Calculated properties

| Crystal | Symmetry | System | Method | Remark | Result |
|---|---|---|---|---|---|
| indium gallium zinc oxide | P2/m | lithium atom occupying a zinc lattice site next to a fluorine atom occupying an oxygen lattice site (Li_Zn–F_O), with its cations ordered, on the O site with 3 In + 1 Zn neighbours at a mean 2.12 Å, net spin 2 μB at charge +2 and 1 μB at charge +1 | HSE06 + one-dimensional multiphonon theory | one charge would lose its carrier to a band; from an extrapolated curve; such values missed their lab check badly, and real capture can be far faster | hole capture cross-section σp at 300 K via direct multiphonon emission, defect charge q = +1 before capture 3.8e-23 cm²; hole capture cross-section σp at 450 K via direct multiphonon emission, defect charge q = +1 before capture 2.8e-21 cm²; nonradiative hole capture coefficient at 300 K, direct multiphonon emission, for a centre initially in charge state +1 3.1e-16 cm³/s; thermal activation energy of σp near 300 K, hole capture by the defect in charge state +1 0.32 eV |
| ZB gallium monoarsenide | - | gallium-site vacancy next to a carbon atom occupying an arsenic lattice site (V_Ga–C_As), net spin 0 μB at charge 0 and 1 μB at charge -1, in a metastable form at charge -1 | DD-r2SCAN + one-dimensional multiphonon theory with HSE06 coupling | the same atoms are lower as another defect; the pair isn't bound at some charges; such values missed their lab check badly, and real capture can be far faster | electron capture cross-section σn at 300 K via direct multiphonon emission, defect charge q = 0 before capture 2.1e-15 cm² |
| m-zirconium oxide | - | carbon atom occupying an oxygen lattice site (C_O), on the O site with 4 Zr neighbours at a mean 2.21 Å, net spin 0 μB at charge 0 and 1 μB at charge -1, in a metastable form at charge 0 | HISS + one-dimensional multiphonon theory with HSE06 coupling | one charge is never the lowest (negative U); a lower electronic state was found; the carrier changes its orbital on the way; one vibration describes it poorly; from an extrapolated curve; such values missed their lab check badly, and real capture can be far faster | electron capture cross-section σn at 300 K via direct multiphonon emission, defect charge q = 0 before capture 4.2e-17 cm² |
| alpha-quartz silicon(IV) oxide | - | tin atom occupying a silicon lattice site next to an aluminum atom occupying a silicon lattice site (Sn_Si–Al_Si), net spin 0 μB at charge -1 and 1 μB at charge -2 | r2SCAN + one-dimensional multiphonon theory with HSE06 coupling | the same atoms are lower as another defect; the pair isn't bound at some charges; the carrier changes its orbital on the way; from an extrapolated curve; the repulsion is overstated; such values missed their lab check badly, and real capture can be far faster | electron capture cross-section σn at 300 K via direct multiphonon emission, defect charge q = -1 before capture 2e-23 cm² |
| rutile titanium(IV) oxide | P42/mnm | iridium atom occupying a titanium lattice site (Ir_Ti), net spin 1 μB at charge 0 and 0 μB at charge -1 | DD-r2SCAN + one-dimensional multiphonon theory with HSE06 coupling | depends on the cell's size; depends on where the coupling is taken; such values missed their lab check badly, and real capture can be far faster | electron capture cross-section σn at 300 K via direct multiphonon emission, defect charge q = 0 before capture 1.2e-19 cm² |
| monoclinic hafnium dioxide | P21/c | hydrogen at an interstitial site next to a titanium atom occupying a hafnium lattice site (H_i–Ti_Hf), net spin 0 μB at charge +1 and 1 μB at charge 0, in a metastable form at charge +1 | DD-r2SCAN + one-dimensional multiphonon theory with HSE06 coupling | other routes probably dominate; such values missed their lab check badly, and real capture can be far faster | electron capture cross-section σn at 300 K via direct multiphonon emission, defect charge q = +1 before capture 3.8e-20 cm² |
| wurtzite AlN | P63mc | Os on Al's site, net spin 3 μB at charge -2 and 2 μB at charge -3 | DD-r2SCAN + one-dimensional multiphonon theory with HSE06 coupling | depends on where the coupling is taken; such values missed their lab check badly, and real capture can be far faster | electron capture cross-section σn at 300 K via direct multiphonon emission, defect charge q = -2 before capture 2.8e-19 cm² |
| 4H-SiC | P63mc | Mg on Si's site next to Mg on Si's site, on the hexagonal site of Si and the quasi-cubic site of Si, net spin 2 μB at charge 0 and 3 μB at charge -1, in a metastable form at charge 0 | HSE06 + one-dimensional multiphonon theory | may be a broken-symmetry spin state; the spin is unsure; from an extrapolated curve; near or past the s-wave limit, so it only shows fast capture; such values missed their lab check badly, and real capture can be far faster | hole capture cross-section σp at 300 K via direct multiphonon emission, defect charge q = -1 before capture 9.3e-14 cm²; hole capture cross-section σp at 150 K via direct multiphonon emission, defect charge q = -1 before capture 1.6e-13 cm²; hole capture cross-section σp at 450 K via direct multiphonon emission, defect charge q = -1 before capture 7.6e-14 cm²; nonradiative hole capture coefficient at 300 K, direct multiphonon emission, for a centre initially in charge state -1 8.5e-07 cm³/s; thermal activation energy of σp near 300 K, hole capture by the defect in charge state -1 -0.02 eV |